DFT results

## Na2PtH4 in I4/mmm
DFT-HSE06 results
theoretical energy band gap: 3.25 eV